Computed values

compound; symmetry; functional; ΔH_mix relative to LuBiO₂ (R3̄m) and LuSbO₂ (R3̄m) [meV/atom]
monoclinic Lu₃Bi₂SbO₆; C2/m, #12; r²SCAN+D3(BJ)-ATM; 0.354